First-principles data

LiInAg6O4 in R-3m, #166
functional: DFT-PBE
remark: doubtful: the cell and its end members may not have kept one structure
mixing energy relative to LiAg3O2 and InAg3O2 in the R-3m structure: 25.73 meV/atom